amorphous InGaZnO4 of low density (4.75 g/cm³), O atom (neighbours Zn at 2.08 Å (which has 4 O), In at 2.18 Å (6 O), In at 2.19 Å (5 O), In at 2.27 Å (5 O)), defect-free, quenched sample 3
functional: DFT (r2SCAN)
remark: not checked against measurements; a learned potential made the glass
O 1s binding energy shift in the initial-state approximation, relative to the O mean in the pristine film: 0.34 eV